Calculated properties

| Formula | Space group | Method | Result |
|---|---|---|---|
| VMoO5 | Cm | r2SCAN+U | average QTAIM charge of V 2.19 e; average QTAIM charge of Mo 2.88 e; average QTAIM charge of O -1.01 e |
| Au3Nb4Zr2C3 | C2/c, no. 15 | r²SCAN | computed bandgap 0.00 eV |
| SrTeSe2 | Cmc2_1, no. 36 | r2SCAN+rVV10 shifted to the HSE06 gap | real part of the refractive index for E ∥ a at 589 nm 3.79; index of refraction along b at a wavelength of 589 nm 2.87; refractive index for 589 nm light polarised parallel to the c-axis 3.09 |
| SnGa3Y4 | Pmm2, no. 25 | r²SCAN | K0 72 GPa |
| Ba4CaInAl5 | P-6m2 | r²SCAN | K0 30 GPa |
| CrAl3 | C2/m | r²SCAN | computed bandgap 0.00 eV |
| TmPS | Pnma, no. 62 | r²SCAN | effective mass of electrons 0.26 m_e |
| ordered Rb0.5K0.5FeS2 | C2, no. 5 | r2SCAN+rVV10 | n-type DOS effective mass 5.0 m_e; Nc at room temperature 2.8e+20 per cm³; ΔE to next CB (same spin) 0.04 eV; energy separation to the opposite-spin conduction band minimum 0.00 eV; mh 1.3 m_e; mdh* 1.8 m_e |
| In5AuLa | P4/mmm, no. 123 | r²SCAN | mean Bader basin volume V_Bader of La 23.3 Å³; mean Bader basin volume V_Bader of Au 26.0 Å³; mean Bader basin volume V_Bader of In 26.0 Å³ |
| OsNaH2Cl8 | C2/m, no. 12 | r2SCAN+rVV10 | net magnetic moment μ 0.00 Bohr magnetons per atom |
| Ta2MnB2 | P4/mbm | r²SCAN | electronic density of states N(EF) with SO coupling 0.41 per eV per atom; binding energy per atom relative to free atoms (SOC included) 6.83 eV/atom |
| Nb3FeSe8S2 | Pm, no. 6 | r2SCAN+rVV10 | mean Bader basin volume V_Bader of Fe 10.7 Å³; mean Bader basin volume V_Bader of Nb 12.8 Å³; mean Bader basin volume V_Bader of Se 25.1 Å³; mean Bader basin volume V_Bader of S 24.3 Å³ |